{"formula": "gas-phase abstraction Ir(MeCp)(cod) + OH → Ir(cyclo[CH2CH2CHCHCH2CHCHCH])(MeCp) + H2O", "case": "cod: 1,5-cyclooctadiene", "xc": "ωB97X-D3(BJ)", "first product's Hirshfeld charge on iridium [e]": 0.19, "d(O–H) of the new bond in the second product [angstrom]": 0.96, "Mayer bond order of the new O-H bond in the second product": 1.00, "charge on the oxygen centre in the second product by Hirshfeld partitioning [e]": -0.33}
{"formula": "gas-phase abstraction Ir(MeCp)(chd) + H → Ir(cyclo[CH2CHCHCHCHCH])(MeCp) + H2", "case": "chd: 1,3-cyclohexadiene", "xc": "ωB97X-D3(BJ)", "first product's Hirshfeld charge on iridium [e]": 0.15, "r(H-H) for the newly formed bond in product 2 [angstrom]": 0.76, "Mayer bond index for the second product's new H-H bond": 1.00}
{"formula": "gas-phase abstraction Ir(MeCp)(chd) + O → Ir(cyclo[C(CH2)CHCHCHCH])(chd) + OH", "case": "chd: 1,3-cyclohexadiene", "xc": "ωB97X-D3(BJ)", "first product's Hirshfeld charge on iridium [e]": 0.16, "d(O–H) of the new bond in the second product [angstrom]": 0.98, "Mayer bond order of the new O-H bond in the second product": 0.99, "charge on the oxygen centre in the second product by Hirshfeld partitioning [e]": -0.17}
{"formula": "gas-phase abstraction Ir(EtCp)(chd) + OH → Ir(cyclo[C(CH2CH2)CHCHCHCH])(chd) + H2O", "case": "chd: 1,3-cyclohexadiene", "xc": "ωB97X-D3(BJ)", "first product's Hirshfeld charge on iridium [e]": 0.15, "d(O–H) of the new bond in the second product [angstrom]": 0.96, "Mayer bond order of the new O-H bond in the second product": 1.00, "charge on the oxygen centre in the second product by Hirshfeld partitioning [e]": -0.33}